{"formula": "BeBr2", "sg": "Ibam", "xc": "r2SCAN+rVV10", "average effective mass of the heavier carrier [m_e]": 3.16, "⟨m*⟩(heavier carrier)/⟨m*⟩(lighter carrier)": 5.75}
{"formula": "CaMgGaN", "sg": "#59", "xc": "r2SCAN+rVV10", "spectral width of the transparent region above the lowest plasmon frequency [eV]": 0.00, "width of the energy window where the principal components of Re ε differ in sign [eV]": 1.13, "chroma C*": 2, "CIELAB lightness": 77, "CIELAB a*": -2, "CIELAB yellow-blue coordinate b*": 0.00}
{"formula": "CdZr(AsO4)2", "sg": "#119", "xc": "HSE06", "volume [A^3/atom]": 12.2}
{"formula": "Nb2Se9", "sg": "#2", "xc": "r2SCAN+rVV10, at 0 K, by one route", "spontaneous polarization Ps [μC/cm2]": 0.0}
{"formula": "FeP4", "sg": "P21/c", "xc": "r2SCAN, of the electrons alone", "n": 4.168, "birefringence magnitude": 0.217}
{"formula": "K3P11", "sg": "#155", "xc": "r2SCAN+rVV10", "formation energy [eV/atom]": -0.32}
{"formula": "BaCo2Ge2O7", "sg": "#63", "xc": "r2SCAN", "highest magnetic moment on any atom [μ_B]": 2.43, "Js [T]": 0.00, "energy advantage of parallel spin alignment over the best alternative arrangement [meV per magnetic atom]": -21}
{"formula": "CuBr-IV", "sg": "P4/nmm", "xc": "r2SCAN", "largest principal effective mass of holes [m_e]": 2.07, "energy separation between the highest and second-highest valence bands at the VBM k-point [eV]": 0.00, "minimum CB to CB+1 separation ΔE_min around the CBM [eV]": 3.02, "closest approach in energy of the top valence band to the next lower band around the VBM [eV]": 0.00, "r2SCAN mean in-plane electron effective mass me* [m_e]": 0.27, "experiment": "CuBr (F-43m): hole mass 1.4 m_e (from emission band temperature shift, exciton-electron collision emission)"}
{"formula": "SmCo2C2", "sg": "#139", "xc": "r2SCAN", "remark": "4f moments left out", "magnetic moment per atom [μ_B/atom]": 0.00}
{"formula": "HgICl", "sg": "#25", "xc": "r2SCAN+D4", "volume [A^3/atom]": 34.8}
{"formula": "sulvanite-type Cu3NbTe4", "xc": "HSE06", "calculated minimum direct energy gap [eV]": 2.04}
{"formula": "Rb2ZnGeO4", "sg": "Cmc21", "xc": "r2SCAN", "density [g cm⁻³]": 4.43, "formation energy ΔEcp relative to the most competing phases [meV atom⁻¹]": 8, "cohesive energy (E_coh) [eV/atom]": 4.12}
{"formula": "K3Cu3Bi2", "sg": "#166", "xc": "r2SCAN+rVV10", "volume [A^3/atom]": 28.3}
{"formula": "calcium hydride chloride", "sg": "#187", "xc": "G₀W₀@r2SCAN", "calculated G0W0+SOC direct band gap [eV]": 7.27, "calculated Eg,dir − Eg (G0W0+SOC) [eV]": 1.06}
{"formula": "Li2Ca2(CO3)3", "sg": "R32", "xc": "r2SCAN", "calculated minimum direct energy gap [eV]": 5.65}
{"formula": "InSnO3F", "sg": "#38", "xc": "HSE06", "calculated minimum direct energy gap [eV]": 2.82}